First-principles data

When gaseous SiF2(OEt) (name: ethoxodifluorosilicon) is calculated with ωB97X-D3(BJ), the Hirshfeld charge q(Si) is 0.49 e, the q_Hirshfeld per F atom is -0.19 e, the Hirshfeld charge on the ethoxy ligand is -0.10 e, the Si Hirshfeld spin population is 0.75, the unpaired spin population on each fluorine from Hirshfeld analysis is 0.07 and the net Hirshfeld spin of the OC2H5 fragment is 0.11.
We ran PBEsol on polar orthorhombic (Pca21) ZrO2 with Sr on 3.12% of the cation sites and compensating vacancies on 1.56% of the O sites ((001) film at +1% biaxial strain, one quasi-random Zr31SrO63 cell, single domain, axis 1 the long one and 3 along the polarization as counted from fluorite) (remark: not checked against measurements) and found that its piezoelectric constant e33 is -1.77 C/m², its piezoelectric constant e31 is -1.95 C/m², its piezoelectric constant e32 is -1.94 C/m², its piezoelectric constant e15 is -0.38 C/m² and its piezoelectric constant e24 is 0.63 C/m².